With rev-vdW-DF2, we obtain for an R-type BN homobilayer with Ab Bc stacking (biaxially strained by +2%, stacking written from the bottom layer up, anion sites capitalized) (remark: not checked against measurements) a valence band maximum relative to the vacuum above of -5.964 eV and a conduction band minimum relative to the vacuum above of -1.632 eV.
With rev-vdW-DF2, we obtain for a 5-layer stack of MoS2 in AbA CaC AbA CaC AcA stacking (sites lettered from the bottom, anions in capitals) (remark: not checked against measurements) a valence band maximum relative to the vacuum above of -5.497 eV and a conduction band minimum relative to the vacuum above of -4.559 eV.
Calculations on an untwisted (0°) InSe bilayer with AbbA BccB interlayer registry (biaxially strained by -2%, stacking written from the bottom layer up, anion sites capitalized) with r²SCAN+rVV10 (remark: not checked against measurements) yield a valence band maximum relative to the vacuum above (at 0.19 of the way from Γ to K) of -6.073 eV, a share of the valence band maximum on layer 1 from the bottom of 50 %, a share of the valence band maximum on layer 2 from the bottom of 50 %, a conduction band minimum relative to the vacuum above (at Γ) of -4.181 eV, a share of the conduction band minimum on layer 1 from the bottom of 49 % and a share of the conduction band minimum on layer 2 from the bottom of 51 %.
Calculations on R-stacked bilayer H-MoTe2 in the AbA BcB configuration (bottom-up stacking notation, uppercase anions) with r²SCAN+rVV10 (remark: not checked against measurements) yield a valence band maximum relative to the vacuum above (at K) of -5.074 eV, a share of the valence band maximum on layer 1 from the bottom of 1 %, a share of the valence band maximum on layer 2 from the bottom of 99 %, a conduction band minimum relative to the vacuum above (at K) of -3.940 eV, a share of the conduction band minimum on layer 1 from the bottom of 100 % and a share of the conduction band minimum on layer 2 from the bottom of 0.00 %.